| Compound | Space group | System | Method | Remark | Result |
|---|---|---|---|---|---|
| electron ionization of gaseous PH(OH) with neutral loss of PH to leave OH⁺ and 2 free electrons | - | - | ωB97M-V//ωB97X-D3(BJ) | not checked against measurements | thermodynamic threshold energy at 0 K 16.84 eV |
| acetic acid adsorbed on bare GaN(10-10) | - | coverage 1.01 per nm², reacted: split into C2H3O2 (on Ga) and H (on N), 1 O-H bond opened | ωB97M-V//r2SCAN+rVV10 | not checked against measurements; other products may be lower | reactive adsorption energy from the gas (negative if exothermic) -3.76 eV |
| monoclinic HfO₂ | P2₁/c | F at the O position paired with a N interstitial defect (F(O)–Nᵢ), charge +1, spin 1/2, on the O site with 3 Hf at a mean 2.08 Å, about C1 symmetry, nucleus: O with 3 Hf at 2.04 to 2.14 Å, 2.5 Å from the atom with the most spin | r2SCAN on HSE06 geometries | this charge is never the stable one | local spin population from Voronoi analysis 0.057 electrons |
| amorphous In-Ga-Zn-O (In:Ga:Zn = 5:1:6) | - | Zn atom (neighbours O at 1.97, 2.02, 2.02 and 2.05 Å; H at 1.78 Å; nearest metal Zn at 2.76 Å; 1.78 Å from the defect) at interstitial H (charge 0; as H on metal; nearest metals Zn at 1.8 Å, Zn at 1.9 Å, In at 2.1 Å, Zn at 2.1 Å and In at 3.2 Å) | LAK on r2SCAN geometries | a learned potential made the glass; the structure isn't a minimum in HSE06; the isotropic part lacks core polarization; this form is never the stable one in HSE06 | ⁶⁷Zn Fermi contact coupling constant -26.3 MHz; principal ⁶⁷Zn HFCC (smallest in magnitude) -11.9 MHz; ⁶⁷Zn HFC tensor principal value of intermediate magnitude -30.3 MHz; ⁶⁷Zn HFC tensor principal value of greatest magnitude -36.7 MHz |
| TiO₂ in the rutile structure with Al on 1 of the Ti sites and H on 1 of the interstitial sites in 16 formula units | - | most stable configuration found, fully relaxed cell, P1 symmetry, parent rutile axes a ≤ b, monodomain response at 0 K and fixed strain | r2SCAN+rVV10 with PBEsol's Born charges and ε∞ | this method missed its lab check; the rutile cell can't hold a distortion that may lower it; functionals disagree over twofold along one direction; the cell is polar, so this may be a frozen ferroelectric's response; undoped rutile TiO2 comes out much too soft | avg. static dielectric constant κ 165; static κ along the a axis 118; static permittivity in the b direction 141; ε_c(0) 236 |
| Si₄O₅N₂/Si(001) interface | - | Si atom (bonded to 1 O at 1.62 Å, 1 N at 1.84 Å and 2 Si at 2.36 to 2.41 Å; 2.3 Å from the defect's centre; 0.7 Å into the Si from the interface) at interstitial H (charge +1; at the interface) in a stack | r2SCAN ΔSCF on HSE06 geometries | atoms' shifts narrowly missed their lab check; one small model of the interface; the frozen core made Si's shifts 12% too large in test molecules | binding-energy shift of the Si 2p photoemission line from its mean position in the defect-free Si interior 2.34 eV |
| 2H-MoS2 | P63/mmc | C on S's site | HSE06 hybrid DFT | - | photoluminescence linewidth at 300 K for recombination of a conduction-band electron with the defect in charge state 0 0.20 eV |
| amorphous In-Ga-Zn-O (In:Ga:Zn = 3:1:1) | - | Ga atom (bonded to 4 O; 2.69 Å from the defect) at an O vacancy holding two H (charge +2; as one H on metal and a hydroxyl; the missing O was bonded to 2 In and 2 Zn; nearest metals In at 2.0 Å, Zn at 2.2 Å, In at 2.4 Å, Zn at 2.7 Å and Zn at 3.1 Å) | r2SCAN meta-GGA | not checked against measurements; a learned potential made the glass; without the cell's charged background, about 0.2 eV higher per unit of positive charge; with the core hole its sign may differ | initial-state contribution to the Ga 1s binding energy shift from the average over Ga atoms in the defect-free film 0.06 eV; ΔE_B(Ga 1s, initial state) with respect to the same site in the defect-free cell 0.04 eV |
| the product complex of the gas-phase protolysis WH2Cp2 + HI → WH2CpI + CpH | - | singlet | r2SCAN-D4//ωB97X-D3(BJ) | not checked against measurements | 298 K enthalpy referenced to the isolated reactants -29.3 kJ mol⁻¹ |
| (001) TiO₂/HfO₂ SL (anatase) | - | 1 and 1 cation planes in turn, stress-free, space group C2, the ideal anatase cell's axes a ≤ b | PBEsol on r2SCAN+rVV10 geometries | not checked against measurements | average Born effective charge of Hf along the a axis 5.12 e; mean hafnium dynamical effective charge along the b axis 5.12 e; average Born effective charge of Hf along the c axis 5.31 e; average Born effective charge of Ti along the a axis 6.20 e; mean titanium dynamical effective charge along the b axis 6.20 e; average Born effective charge of Ti along the c axis 5.14 e |
| Al(N(CH3)2)(acac) adsorbed on Al/Co-terminated CoAl(110) | - | acac: acetylacetonate | rev-vdW-DF2 | - | minimum adsorbate–surface Al–Co distance 2.30 angstrom; shortest Al_ads–Al_surf distance 2.82 angstrom; minimum adsorbate–surface N–Al distance 2.09 angstrom; maximum C–C bond distance in the adsorbate 1.49 angstrom; aluminum–oxygen bond length in the adsorbate 1.84 angstrom; carbon–oxygen bond length in the adsorbate 1.30 angstrom |
| three-layer MoS₂/MoS₂/WS₂ van der Waals heterostructure in the AbA CaC AcA configuration (listed from the bottom up) | - | site letters run upward, cations lowercase and anions uppercase, layers constrained to equal in-plane lattice constants | r2SCAN+rVV10 | not checked against measurements | CBM weight on layer 2 from the bottom 100 %; CBM weight on layer 3 from the bottom 0.00 % |
| indium gallium zinc oxide InGaZnO₄ | P2/m | Sn at the In position paired with a missing Ga atom (Sn(In)–v(Ga)), Ga and Zn ordered in rows, charge -1, spin 1/2, on the In site with 6 O at a mean 2.19 Å, about C1 symmetry, nucleus: Zn with 4 O at 1.94 to 2.00 Å, 1.97 Å from the atom with the most spin | HSE06 hybrid DFT | the sign means little, as η is near 1 | C_Q(⁶⁷Zn) 10.9 MHz; EFG asymmetry parameter η 0.92 |
| TiO₂ in the rutile structure with La on 2 of the Ti sites and H on 2 of the interstitial sites in 8 formula units | - | stress-free P1̄ cell, most stable ordering found, in the frame of the ideal rutile cell with a ≤ b | PBEsol on r2SCAN+rVV10 geometries | not checked against measurements; the rutile cell is probably only metastable; the rutile cell is partly reconstructed | average Born effective charge of Ti along the a axis 4.98 e; mean titanium dynamical effective charge along the b axis 5.30 e; average Born effective charge of Ti along the c axis 6.24 e; average Born effective charge of La along the a axis 4.39 e; mean lanthanum dynamical effective charge along the b axis 4.53 e; average Born effective charge of La along the c axis 4.43 e |
| *CH₃CHC → *CH₂CHC + *H on Mo₃Si(110) (Si-terminated) | - | - | harmonic transition-state theory on optB88-vdW//rev-vdW-DF2 | the same calculation in rev-vdW-DF2 missed its lab check on barriers | decadic logarithm of the forward rate coefficient in s⁻¹ at 200 °C 2.8; decadic logarithm of the forward rate coefficient in s⁻¹ at 300 °C 4.5; decadic logarithm of the forward rate coefficient in s⁻¹ at 400 °C 5.8; log10 of the reverse rate coefficient in s⁻¹ per surface site at 300 °C, for unit coverages of the reacting species 7.8 |
| diamond-cubic Ge | Fd3̄m | substitutional Y (Y(Ge)), charge state -1, off-center Y, free-carrier scattering neglected, defect concentration 1×10²⁰ cm⁻³ | HSE06 (partly with r2SCAN force constants) + T-matrix and Boltzmann transport | the same calculation in r2SCAN missed its lab check on dopants that give free carriers; from a small supercell, whose images affect the defect strongly; rough, as an atom is too loosely held to be harmonic | lattice thermal conductivity at 300 K with defect scattering from the mass difference only 65.2 W m⁻¹ K⁻¹; lattice thermal conductivity at 300 K with defect scattering from force-constant changes only 23.8 W m⁻¹ K⁻¹ |